Within DFT (PBEsol), Mn substituting for Ni (site 2 of 2) in PtNi2CuAl4 (Pmmm) (1 in 8) is found to have an average DOS within approximately ±0.4 eV of the Fermi level of 0.358 states/eV per atom. Within DFT (r2SCAN), a neutral Pd interstitial in NpPd3 (Pm-3m) (32-atom cell) is found to have an average DOS within approximately ±0.4 eV of the Fermi level of 0.852 states/eV per atom, a total magnetic moment per cell of 0.000 μ_B and a highest spin moment of any atom of 3.698 μ_B. tetragonal intermetallic NbIr (P4/mmm, No. 123) was studied in TASK, where its average DOS within approximately ±0.4 eV of the Fermi level equals 0.772 states/eV per atom. La2YSb2 (P4/mbm) was studied in revTPSS, where its average DOS within approximately ±0.4 eV of the Fermi level equals 0.898 states/eV per atom. Within DFT (PBEsol), a neutral missing platinum atom (VPt) (site 2 of 3) in tetragonal ordered LaPt2Ga1.5Al0.5 (P-4m2, No. 115) (30 atoms per supercell) is found to have an average DOS within approximately ±0.4 eV of the Fermi level of 0.630 states/eV per atom. Within DFT (r2SCAN), trigonal ordered W0.5Mo0.5Al5 (P312, No. 149) is found to have an average DOS within approximately ±0.4 eV of the Fermi level of 0.177 states/eV per atom. Mercury on the aluminum site (HgAl) (8-fold site) in tetragonal intermetallic MnIr2Al3 (P4/mmm, No. 123) (substituted fraction x = 1/12) was studied in hybrid DFT (HSE06), where its average DOS within approximately ±0.4 eV of the Fermi level equals 0.280 states/eV per atom, its spin polarization P close to the Fermi level equals -49.76 %, its total magnetic moment per cell equals 13.94 μ_B and its highest spin moment of any atom equals 3.810 μ_B. Within r²SCAN+SOC, a neutral missing platinum atom (VPt) (9-fold site) in monoclinic calcium platinum silicide Ca3Pt4Si2 (C2/m, No. 12) (27 atoms per supercell) is found to have an average DOS within approximately ±0.4 eV of the Fermi level of 0.449 states/eV per atom. The (11-20) surface plane of hexagonal ordered ScSe0.5S0.5 (P63/mmc, No. 194) (7.3 Å thick film) was studied in DFT (r2SCAN), where its average DOS within approximately ±0.4 eV of the Fermi level equals 0.677 states/eV per atom. Within DFT (r2SCAN), rhombohedral titanium vanadium molybdenum carbide Ti2VMoC4 (R3m, No. 160) is found to have an average DOS within approximately ±0.4 eV of the Fermi level of 0.415 states/eV per atom. Within DFT-LDA, cubic niobium vanadium fluoride NbVF6 (Fm-3m, No. 225) (remark: not the ground state) is found to have an average DOS within approximately ±0.4 eV of the Fermi level of 0.635 states/eV per atom, a spin polarization P close to the Fermi level of -47.75 % and a highest spin moment of any atom of 2.373 μ_B. Within r²SCAN+SOC, zirconium on the niobium site (ZrNb) in tetragonal intermetallic Ti2NbMo5 (I4/mmm, No. 139) (substituted fraction x = 1/4) is found to have an average DOS within approximately ±0.4 eV of the Fermi level of 1.023 states/eV per atom. monoclinic intermetallic Pt3Ni5 (C2/m, No. 12) was studied in DFT (r2SCAN), where its average DOS within approximately ±0.4 eV of the Fermi level equals 0.903 states/eV per atom, its spin polarization P close to the Fermi level equals -55.95 % and its highest spin moment of any atom equals 0.988 μ_B. Within MS-PBEl, rhombohedral ordered Ga0.6Al0.4P0.6Sb0.4 (R3m, No. 160) is found to have an average DOS within approximately ±0.4 eV of the Fermi level of 0.033 states/eV per atom. Within DFT (PBEsol), gold on the palladium site (AuPd) (12-fold site) in monoclinic intermetallic LaPd8Cu4 (C2/m, No. 12) (substituted fraction x = 1/16) is found to have an average DOS within approximately ±0.4 eV of the Fermi level of 0.684 states/eV per atom. Within OFR2, tetragonal palladium indium antimonide Pd12In3Sb (P4/mmm, No. 123) is found to have an average DOS within approximately ±0.4 eV of the Fermi level of 0.647 states/eV per atom.